Simulation summary

| crystal | case | method | remark | energy of solution per Ga ion, β-Ga2O3 taken up, monoclinic HfO2 given off [eV per Ga] | change in vacuum level difference upon doping (initially higher-E_vac face minus initially lower-E_vac face) [eV] |
|---|---|---|---|---|---|
| free-standing (001) slab of monoclinic (P21/c) Hf0.5Zr0.5O2 with 6 cation layers | Hf and Zr in alternate planes, 2×1 cell, bare, doped with 2 Ga for Hf and 1 O vacancy per 53 Å² cell, dopants in the second cation layer at the face with the lower vacuum level before doping | r²SCAN+rVV10 | not checked against measurements; includes a lasting rearrangement of the host | 0.642 | -0.56 |